Computed values

According to r²SCAN+rVV10, TlNb6Te8 (P-3) has a formation enthalpy of -0.54 eV/atom.